Simulation summary

Si: the Si(001) surface with 1 B and 1 C added, structure 9dd820
functional: PBEsol
E_rel (start = 0): -0.15 eV